First-principles data

HSE06 predicts that an O vacancy with added 2 F near the interface of SiO2 on relaxed Si0.25Ge0.75(001) (within non-crystalline SiO2, 0.0 Å from interface no. 1) (remark: one site in one model; not checked against measurements) has a binding energy (positive if bound) relative to 2 separate atoms of interstitial F 8.6 Å into the Si0.25Ge0.75 (Fermi level at the VBM of Si0.25Ge0.75) of 4.68 eV, a binding energy (positive if bound) relative to 2 separate atoms of interstitial F 8.6 Å into the Si0.25Ge0.75 (Fermi level at mid-gap of Si0.25Ge0.75) of 4.30 eV and a binding energy (positive if bound) relative to 2 separate atoms of interstitial F 8.6 Å into the Si0.25Ge0.75 (Fermi level at the CBM of Si0.25Ge0.75) of 3.47 eV.